Computed values

compound, symmetry, system, theory, remark, vertical photoionization energy for hole emission from charge state +1 [eV]
HfZrO4, Pc, "yttrium-on-hafnium substitution, μ_tot(q = +1) = 2 μB, μ_tot(q = 0) = 1 μB, q = 0 in a metastable atomic configuration", HISS, the same atoms are lower as another defect; the host also self-traps holes; such values missed their lab check, 2.39